r2SCAN predicts that rhombohedral Ba3Mg2Al7 (R-3m) has an a of 6.016 Å and a c-axis lattice parameter of 28.47 Å.

r2SCAN+rVV10 predicts that Te at the Si position (TeSi) in FeSi-type RuSi (P213) (1 out of 16) has a substitution energy E_sub of 3.29 eV.

BEEF-vdW predicts that a neutral C interstitial in YCu4Ga8 (C2/m) (26-atom cell) has a mean density of states in a window of roughly ±0.4 eV centred on EF of 0.278 states/eV per atom.

rVV10 predicts that orthorhombic In3GaSe3S (Pmc21) has a mean atomic volume of 28.7 Å3/atom.

PBEsol gives Co at the Cu position (CoCu) (site 2 of 5) in monoclinic Ag4Cu5 (Cm) (1 out of 20) a substitution energy E_sub of 0.86 eV.

rev-vdW-DF2 predicts that a neutral Sn monovacancy (VSn) in cubic ZrRu2Sn (Fm-3m) (cell size N_atoms = 32) has a mean density of states in a window of roughly ±0.4 eV centred on EF of 0.643 states/eV per atom.

PET-OMat-S (machine-learned potential) predicts that orthorhombic InGaAl3Sb5 (Imm2) has a bulk modulus of 44 GPa.

OFR2 predicts that tetragonal RhPt3 (I4/mmm) has a mean density of states in a window of roughly ±0.2 eV centred on EF of 1.859 states/eV per atom and an average Fermi velocity of 3.492 10⁵ m/s.

LDA predicts that Ga substituting for Zn in Mg3Cd3Zn2O8 (C2/m) (1 in 4) has a computed largest energy gap near the Fermi level of 0.813 eV and a computed energy of the lowest unoccupied state relative to the highest occupied state of 0.000 eV.

MACE-MPA-0 (machine-learned potential) gives neutral interstitial H (H_{i}) in rhombohedral Ba2SrAg (R3m) (28-atom host supercell, chemical potentials taken from the elemental phases) a defect formation energy of -0.92 eV.

RS-DDH gives neutral interstitial H (H_{i}) in rhombohedral CsHSe (R3m) (cell size N_atoms = 36) (remark: doubtful) a computed largest energy gap near the Fermi level of 3.146 eV.

AM05 gives Sb at the Ta position (SbTa) in tetragonal TaPd (P4/nmm) (1 out of 16) (remark: doubtful: it includes the strain energy of another functional's geometry) a substitution energy E_sub of 0.06 eV.